Simulation summary

Hf3ZrS5Te3 [P3m1], +0.8% biaxial strain in the (0001) plane by r²SCAN+D3(BJ) => out-of-plane strain ε⊥ for the (0001) orientation -0.434 %